{"compound": "Ti₄MnAu₃", "space_group": "#123", "method": "AM05", "remark": "doubtful", "E_f [eV/atom]": -0.4}